DFT results

In2GaAlS5O (#8) | r2SCAN (remark: doubtful: it includes the strain energy of another functional's geometry) | enthalpy of formation: -1.00 eV/atom
alpha-InCuSe$_{2}$, +1.5% biaxial strain in the (001) plane | SevenNet-0 (machine-learned potential) | total energy per atom referenced to zero strain: 1.494 meV per atom | average in-plane stress (tensile positive): 0.614 GPa
hexagonal Pb$_{2}$KPCl$_{2}$ (P$\bar{6}$m2, #187) | PBE+D3(BJ) | V/N: 28.8 A^3/atom
orthorhombic AlCoTa$_{2}$ (Pmmm, #47) | PBE | V/N: 15.4 A^3/atom
monoclinic AlGa$_{2}$ScO$_{6}$ (Cm, #8) | r2SCAN | enthalpy of formation: -2.81 eV/atom
tetragonal VMnLiF$_{6}$ (P4$_{2}$nm, #102) | LDA | net magnetic moment μ: 0.78 Bohr magnetons per atom
L12 Co$_{3}$Ta (Pm$\bar{3}$m, #221) | PET-OMat-S (machine-learned potential) | lowest ω$_{opt}$(Γ) (< 0 if imaginary): 164.3 1/cm
tetragonal GaAuK$_{2}$I$_{6}$ (P4/mmm, #123) | SevenNet-0 (machine-learned potential) | enthalpy of formation: -0.84 eV/atom